DFT results

When CoCu6 intermetallic (space group R-3, No. 148) is calculated with PBEsol, the volume is 11.2 A^3/atom.